Simulation summary

a-InGaZnO4 at a low density of 5.24 g/cm³, O atom (neighbours Ga at 1.91 Å (which has 4 O), In at 2.14 Å (5 O), In at 2.25 Å (6 O), In at 2.38 Å (5 O); 2.7 Å from the defect) at an O vacancy holding one H (charge +1; as H on metal; the missing O was bonded to 2 In and 1 Ga; nearest metals Ga at 1.8 Å, In at 2.3 Å, In at 2.4 Å, Ga at 3.3 Å and In at 3.4 Å) by LAK ΔSCF on r2SCAN geometries (remark: not checked against measurements; a learned potential made the glass; without the cell's charged background, about 0.2 eV higher per unit of positive charge) → ΔBE(O 1s) relative to the O mean in the defect-free film 0.19 eV
[Sn(C2O4)(OH)2(H2O)2]⁰(aq), octahedral, singlet, ligand bound by 2 carboxyl O; ligand, in any protonation state: oxalate by B3LYP-D4/C-PCM with no outer waters → largest harmonic vibrational wave number ν̃ 3778 cm⁻¹
gas-phase reaction TaCl5(PMe3) → TaCl5 + PMe3 by ωB97M-V//PBE0-D3(BJ) (remark: not checked against measurements) → reaction enthalpy for bond cleavage at 298 K 132.8 kJ/mol, Gibbs energy change on reaction at 298 K and 1 bar 86 kJ/mol, Gibbs energy change on reaction at 500 K and 1 bar 52 kJ/mol, Gibbs energy change on reaction at 700 K and 1 bar 20 kJ/mol
breakup of surface-bound SiH3Cl into surface-bound SiH3 and Cl fragments on (021)-oriented, Si-terminated C49 TiSi2 (crystal axes chosen so that a < c < b) by optB88-vdW//rev-vdW-DF2 (remark: not checked against measurements) → reaction energy relative to isolated adsorbed species, without coadsorbate interactions -1.24 eV